DFT results

At the rev-vdW-DF2 level, the band of the O-H stretch of hydrogen-bonded OH bonded to two Hf (the lower in wavenumber of 2 such; one mode per cell) at the reacting site after the step O-H* + HfCl4 → O-HfCl3* + HCl on hydroxyl-covered monoclinic HfO2(001) with 7.6 bridged OH groups per nm² (1.1 nm² cell) (remark: the product may have lower forms) shows a mean internuclear distance r of the bonds taking part in the stretch of 1.017 Å.

At the DFT (PBEsol) level, the band of the symmetric C-H stretch of CH3 bonded to C (mixed with the antisymmetric C-H stretch of CH3 bonded to N; one mode per cell) at the reacting site after the step O-H* + O-Hf(NEtMe)3* → (O)2Hf(NEtMe)2* + HNEtMe (earlier: Hf(NEtMe)4 binds at O-H and loses NEtMe as HNEtMe) on amorphous SiO2 with 4.1 OH per nm² (1.5 nm² cell) (remark: one small patch, and a learned potential made the glass; the product may have lower forms) shows a mean internuclear distance r of the bonds taking part in the stretch of 1.103 Å.

According to r2SCAN+rVV10, the band of the Si-Si stretch of SiH2 bonded to two Si (mixed with the Si-Si stretch of SiH3 bonded to Si; motion of the slab's own bonds; one mode per cell) at the reacting site after the step Si2H6(g) → Si2H5* + H* (at two bonded surface atoms (bare Si and bare Si)) on otherwise H-saturated Si(110) surface (1.3 nm² cell) (remark: the product may have lower forms) has a mean internuclear distance r of the bonds taking part in the stretch of 2.361 Å, an interatomic force constant along the bond axis, from the Cartesian Hessian of 7.9 eV/Å² and a band composition (share of the assigned motion) of 42 %.

According to DFT (PBEsol), the band of the Si-N stretch of NH2 bonded to Si (mixed with the motion of the slab's own bonds; antisymmetric Si-N stretch of NH bonded to two Si; 3 modes per cell) on amorphous Si2N2O with 1.7 NH2/nm², 3.4 OH/nm² and 3.4 NH/nm² (1.2 nm² cell) (remark: one small patch, and a learned potential made the glass) has a mean internuclear distance r of the bonds taking part in the stretch of 1.713 Å.

At the r2SCAN+rVV10 level, the band of the antisymmetric Ge-H stretch of GeH3 bonded to Ge (2 modes per cell) at the reacting site before the step GeH3* → GeH* + H2(g) (at two bonded surface atoms (Ge-GeH3 and Ge-H)) on otherwise H-saturated Ge(110) surface (1.4 nm² cell) shows a mean internuclear distance r of the bonds taking part in the stretch of 1.529 Å and an interatomic force constant along the bond axis, from the Cartesian Hessian of 15.8 eV/Å².

According to r2SCAN+rVV10, the band of the symmetric N-H stretch of weakly hydrogen-bonded NH2 bonded to Si (7 modes per cell) at the reacting site before the step N-H* + MoCl5 → N-MoCl4* + HCl on β-Si3N4(0001) with 6.0 NH2 and 6.0 NH per nm² (1.5 nm² cell) has a mean internuclear distance r of the bonds taking part in the stretch of 1.011 Å, an interatomic force constant along the bond axis, from the Cartesian Hessian of 41.8 eV/Å² and a H-bond length d(H···N) of 2.24 Å.

According to r2SCAN+rVV10, the band of the antisymmetric C-H stretch of CH3 bonded to N (the higher in wavenumber of 2 such; 2 modes per cell) at the reacting site after the step N-H* + Hf(NEtMe)4 → N-Hf(NEtMe)3* + HNEtMe on AlN(10-10) with 1 ML NH2 atop surface Al and 1 ML H atop surface N (one per site) (0.9 nm² cell) (remark: the product may have lower forms) has a mean internuclear distance r of the bonds taking part in the stretch of 1.094 Å.

At the r2SCAN+rVV10 level, the band of the O-H stretch of hydrogen-bonded OH2 bonded to Ga (the highest in wavenumber of 5 such; one mode per cell) on GaN(0001) with 0.75 ML OH and 0.25 ML H2O on the top-layer Ga atoms (1.0 nm² cell) (remark: the slab has an unscreened polarization field) shows a mean internuclear distance r of the bonds taking part in the stretch of 0.992 Å, an interatomic force constant along the bond axis, from the Cartesian Hessian of 37.4 eV/Å² and a H-bond length d(H···O) of 1.86 Å.